Computed values

r2SCAN gives cleavage through a sheet of P on Rh sites in the (111) plane of Rh in Fm-3m (4.0 P per nm² or 1 per 4 primitive cells of the plane, neutral cell, cut between atomic planes 2.19 Å apart, with P on the relaxed surface after cleaving) a WF (of the face with P) of 4.9 eV. As measured, Ti (hcp, P63/mmc) has a work function of 4.33 eV. r2SCAN gives the (10-11) face of Ti in P6₃/mmc, hexagonal (15.6 Å slab, relaxed in the 1×1 cell, cut between atomic planes 1.86 Å apart) (remark: in r2SCAN the structure is unstable, or nearly so, even before it's strained; r2SCAN probably overstates the clean faces' magnetism) a WF of 4.0 eV. Experimentally, Pt (fcc, Fm-3m) has a work function of 5.5 eV (polycrystal). PBEsol predicts that the (223) surface of Pt in Fm-3m (unreconstructed, vicinal to (111)) (remark: not checked against measurements) has a WF of 5.8 eV. When Ni (Fm-3m) is measured, the work function is 5.35 eV. LDA on rescaled PBEsol geometries gives the (335) surface of Ni in Fm-3m (unreconstructed, vicinal to (111)) (remark: not checked against measurements) a WF of 5.3 eV.